First-principles data

TiSi (space group Pnma), Ca-on-Ti substitution by RPBE on r²SCAN geometries (remark: not checked against measurements) => solution energy of Ca relative to bulk Ca and bulk Ti 2.36 eV
an extra Ag atom in phosphosilicate glass with one P to eight Si, charge +1, Fermi level at mid-gap, mean over cells' lowest sites by HSE06 on r²SCAN geometries (remark: not checked against measurements; the glass is a bond-switching model) => dissolution energy with respect to a free Ag atom -1.46 eV
NbN (space group P-6m2), Cd-on-Nb substitution, rich limits from the elemental reference phases or the onset of spontaneous vacancy formation, neglecting secondary compound phases by RPBE on r²SCAN geometries (remark: not checked against measurements; a structure wasn't relaxed in its final electronic state) => solution energy of Cd under Nb-rich conditions, relative to bulk Cd 5.07 eV, solution energy of Cd under N-rich conditions, relative to bulk Cd 3.16 eV
IrO2 (space group P42/mnm), Be-on-O substitution, rich limits from the elemental reference phases or the onset of spontaneous vacancy formation, neglecting secondary compound phases by PBEsol on r²SCAN geometries (remark: not checked against measurements) => solution energy of Be under Ir-rich conditions, relative to bulk Be 0.73 eV, solution energy of Be under O-rich conditions, relative to bulk Be 2.06 eV
AlRh (space group Pm-3m), Br interstitial, most favorable position, Br surrounded by 2 Al and 4 Rh atoms, supplied by HBr decomposition with H2 evolution by RPBE on rescaled r²SCAN geometries (remark: not checked against measurements; the small cell strains the interstitial, raising its energy) => solution energy without ZPE correction 9.29 eV, solution energy including r2SCAN zero-point energy 9.31 eV
one excess W atom in organosilicate low-k dielectric (SiCOH) with 1/4 of bridges as CH2, total cell charge 0, mean over cells of the lowest-energy site by PBEsol on r²SCAN geometries (remark: not checked against measurements; the glass is a bond-switching model) => solution energy with respect to elemental bulk W 5.30 eV, dissolution energy with respect to a free W atom -3.84 eV
TaC (space group Fm-3m), bound Br–vacancy pair, with the vacancy on the C site,, Br coordinated by 6 Ta and 12 C, vacancy formation energy included, Br from HBr releasing H2, removed C referenced to elemental C by DFT-r2SCAN (remark: not checked against measurements) => solution energy without ZPE correction 5.95 eV, solution energy E_sol including zero-point energy 5.97 eV
W2C (space group P-31m), interstitial Fe by RPBE on r²SCAN geometries (remark: not checked against measurements) => Fe defect formation energy (reference: elemental bulk Fe) 3.17 eV